DFT results

Compound; Functional; Remark; Formation energy [eV/atom]; observed
tetragonal KBH₄; DFT (LDA); doubtful: it includes the strain energy of another functional's geometry; -0.46; KBH4 (cubic, Fm-3m): formation enthalpy -227 kJ/mol